PET-OMat-S (machine-learned potential) predicts that LaNiBi intermetallic in P6₃/mmc, hexagonal (same cell size and shape as LaNiSb) has a lowest optical phonon at the zone centre (negative if imaginary) of -44.51 cm⁻¹.
PET-OMAD-S (machine-learned potential) gives CaPt₃Ga₄ intermetallic in P4/mmm, tetragonal a lowest optical phonon at the zone centre (negative if imaginary) of 53.74 cm⁻¹.
PBEsol gives LuAgSSe in R3̄m, rhombohedral ((112̄0)-plane biaxial strain: -1.5%) a lowest optical phonon at the zone centre (negative if imaginary) of 50.95 cm⁻¹, a mean electronic relative permittivity of 9.254 and a long-wavelength refractive index (mean over directions) of 3.042.
PBEsol predicts that SnB₂TiS₆ in R3̄, rhombohedral has a lowest optical phonon at the zone centre (negative if imaginary) of 42.13 cm⁻¹.
AM05 gives Co₃Si (cobalt silicide) in Pm3̄m, cubic ((111)-plane biaxial strain: +1.5%) a lowest optical phonon at the zone centre (negative if imaginary) of 188.5 cm⁻¹.
GFN1-xTB (tight binding) gives BeCu₂BrCl₃ in Cm, monoclinic a lowest optical phonon at the zone centre (negative if imaginary) of 65.70 cm⁻¹.
rVV10 gives tetradymite (Bi₂Te₂S) in R3̄m, rhombohedral (uniaxially strained by -2% along [112̄0]) a lowest optical phonon at the zone centre (negative if imaginary) of 35.18 cm⁻¹.
PBEsol gives Lu2HfO5 in C2/c a lowest optical phonon at the zone centre (negative if imaginary) of 82.66 cm⁻¹, a mean electronic relative permittivity of 4.332 and a long-wavelength refractive index (mean over directions) of 2.081.
MACE-MPA-0 (machine-learned potential) gives ordered CdS₀.₅Se₀.₂₅Te₀.₂₅ in Cm, monoclinic a lowest optical phonon at the zone centre (negative if imaginary) of 34.36 cm⁻¹.
r2SCAN+rVV10 predicts that BN in P6̄m2, hexagonal (uniaxially strained by -3% along [11̄00]) has a lowest optical phonon at the zone centre (negative if imaginary) of 47.04 cm⁻¹.
PET-MAD-S 1.6 (machine-learned potential) predicts that Ta5Al in Cmmm has a lowest optical phonon at the zone centre (negative if imaginary) of 61.09 cm⁻¹.
PET-OMat-S (machine-learned potential) predicts that Cr3N in P6322 (-4.5% biaxial strain in the (0001) plane) has a lowest optical phonon at the zone centre (negative if imaginary) of 121.3 cm⁻¹.
PBEsol predicts that MgVRu₂ intermetallic in P4/mmm, tetragonal has a lowest optical phonon at the zone centre (negative if imaginary) of 62.47 cm⁻¹, a resistivity from phonons at 300 K (in the basal plane) of 14.63 μΩ cm, a resistivity from phonons at 300 K (along c) of 41.75 μΩ cm, an electron-phonon coupling constant λ of 0.522 and an electrons' mean free path at 300 K of 6.537 nm.
SevenNet-l3i5 (machine-learned potential) gives Mg2Si2P3Sb in C2 a lowest optical phonon at the zone centre (negative if imaginary) of 87.58 cm⁻¹.
PBEsol gives ordered Sn₀.₂₅Si₀.₇₅ in R3̄m, rhombohedral a lowest optical phonon at the zone centre (negative if imaginary) of 48.29 cm⁻¹.
HSE06 predicts that Cd4ZnS5 in I-4m2 has a lowest optical phonon at the zone centre (negative if imaginary) of 45.10 cm⁻¹.
HISS+SOC gives LaCu₂InO₄ (lanthanum copper indium oxide) in P3̄m1, trigonal ((0001)-plane biaxial strain: +3%) a lowest optical phonon at the zone centre (negative if imaginary) of 32.77 cm⁻¹.
PET-OMat-S (machine-learned potential) predicts that MgZrRhAl intermetallic in F4̄3m, cubic has a lowest optical phonon at the zone centre (negative if imaginary) of 154.6 cm⁻¹.
rigid-ion Morse (force field) gives ZrGeO₄ in Pmn2₁, orthorhombic a lowest optical phonon at the zone centre (negative if imaginary) of 95.36 cm⁻¹.
vdW-DF-cx predicts that C11b Ti₂Pd has a lowest optical phonon at the zone centre (negative if imaginary) of 156.6 cm⁻¹.
rVV10 gives P₂Se in P2₁/m, monoclinic a lowest optical phonon at the zone centre (negative if imaginary) of 60.89 cm⁻¹.
r2SCAN+D3(BJ) gives N in C222₁, orthorhombic a lowest optical phonon at the zone centre (negative if imaginary) of 37.41 cm⁻¹.
r2SCAN predicts that RbPtO6I in P312 (-1.6% biaxial strain in the (11-20) plane) has a lowest optical phonon at the zone centre (negative if imaginary) of 73.18 cm⁻¹, a mean electronic relative permittivity of 3.735 and a long-wavelength refractive index (mean over directions) of 1.933.
vdW-DF2 gives ZrWS₃Te in P3m1, trigonal a lowest optical phonon at the zone centre (negative if imaginary) of 14.92 cm⁻¹.